Sn2As2STe4 in C2/m, No. 12 was studied in HSE06, where its computed energy band gap equals 0.40 eV.
In3B2PAs4 in Imm2, No. 44 was studied in r²SCAN+SOC (remark: doubtful: so small a gap may close between the k-points), where its computed energy band gap equals 0.02 eV.